First-principles data

beta-gallium(III) oxide in #12, beryllium replacing gallium neighboring tin replacing gallium, global-minimum configuration found for each charge state by DFT (r2SCAN) (remark: not checked against measurements) → relaxation volume in charge state 0 -1.2 Å³, dE_f/dε for biaxial strain in the (001) plane, tension positive, q = 0 15 meV/%, slope of defect formation energy vs. axial tensile strain, uniaxial stress in the [100] direction, q = 0 -4 meV/%
bare Nb(110) substrate, ordered monolayer of the thiol C10H5F17S (R-SH → RS* + ½ H2, R = 1H,1H,2H,2H-perfluorodecyl), grafting density 2.61 molecules/nm², 1 per simulation cell by r2SCAN+rVV10 on rev-vdW-DF2 geometries (remark: this kind of calculation missed its lab check; such changes were mostly too negative) → work function shift relative to the uncoated surface -1.07 eV
the reaction HCOOH* → HCOO* + H* on Ir(111) precovered with 3.9 CO per nm², 1.03 nm² cell by harmonic transition-state theory on optB88-vdW//rev-vdW-DF2 (remark: the same calculation in rev-vdW-DF2 missed its lab check on clean surfaces' barriers; any barrier to entering the layer is left out) → log₁₀ of the reaction probability per gas-surface collision at 300 °C, without blocking by the layer -1.0
isolated aluminum adatom on the (110) surface of tantalum subjected to 1.5% tensile biaxial strain by r2SCAN+rVV10 → nearest-neighbour distance to Ta at the preferred adsorption site 2.61 Å, h<sub>ad</sub> at the global-minimum site (zero at the clean surface's outermost atom) 1.82 Å, Bader charge at the most stable site 0.14 e, adatom local spin magnetic moment, magnitude, by Hirshfeld analysis at the energetically most favourable site 0.00 μB